According to MACE-MPA-0 (machine-learned potential), InGa2Sb3 in C2221, orthorhombic has a mean atomic volume of 25 Å3/atom.
At the PET-OMat-S (machine-learned potential) level, Pt2CoNiAl6 in Pm, monoclinic shows a mean atomic volume of 15 Å3/atom.
At the DFT-r2SCAN level, CdMg4ZnO6 in Cm shows a mean atomic volume of 13 Å3/atom.
According to DFT-r2SCAN, Cd3Zn3S2Te4 in Pm, monoclinic has a mean atomic volume of 28 Å3/atom.
At the DFT-HSE06 level, ScHfRuIr in Imm2, orthorhombic shows a mean atomic volume of 17 Å3/atom.
According to MACE-MPA-0 (machine-learned potential), ordered Sn0.4Ge0.6Se0.2Te0.8 in R3m, rhombohedral has a mean atomic volume of 29 Å3/atom.
At the MACE-MPA-0 (machine-learned potential) level, Cu8GaSiGe in Imm2 shows a mean atomic volume of 13 Å3/atom.
According to DFT-HSE06, Zn3S2Se in P31m has a mean atomic volume of 21 Å3/atom.
According to revPBE0, CaMg2Hg3O6 in C2/m, monoclinic has a mean atomic volume of 15 Å3/atom.
According to DFT-HSE06, Ba3SrPo4 in Pm-3m has a mean atomic volume of 45 Å3/atom.
At the DFT-r2SCAN level, ordered Sc0.5Al0.5N in Pmc21, orthorhombic (remark: doubtful: it relaxed to a cell whose proportions differ from the given one's by over 8%) shows a mean atomic volume of 12 Å3/atom.
According to DFT-HSE06, CaMg2AsP in Cmmm has a mean atomic volume of 22 Å3/atom.
According to EAM (force field), Ti2TaMo2 in R-3m, rhombohedral has a mean atomic volume of 17 Å3/atom.
At the DFT-HSE06 level, PdAu3Cu2Sn8 in Pm, monoclinic shows a mean atomic volume of 22 Å3/atom.
According to DFT-PBEsol, Ba3Sr3S2Te2Se2 in P2/m, monoclinic has a mean atomic volume of 34 Å3/atom.
According to DFT-PBEsol, InAl2 in P-3m1, trigonal has a mean atomic volume of 20 Å3/atom.
According to PET-OMat-S (machine-learned potential), KFeS3 in R-3m has a mean atomic volume of 23 Å3/atom.
At the DFT-HSE06 level, Cs2AlH3F2 in Amm2, orthorhombic shows a mean atomic volume of 21 Å3/atom.
According to DFT-r2SCAN, WTi2VC4 in C2/m has a mean atomic volume of 10 Å3/atom.
According to DFT-PBEsol, Ni8Cu3 in C2/m, monoclinic has a mean atomic volume of 11 Å3/atom.
According to SevenNet-0 (machine-learned potential), NiVO4 in C2/m, monoclinic has a mean atomic volume of 12 Å3/atom.
According to DFT-r2SCAN, Al5N2PSbAs in Cm has a mean atomic volume of 17 Å3/atom.
According to SevenNet-0 (machine-learned potential), NiCuAl3 in R3m has a mean atomic volume of 14 Å3/atom.
At the DFT-PBEsol level, CoCr2Se4 in C2/m, monoclinic shows a mean atomic volume of 17 Å3/atom.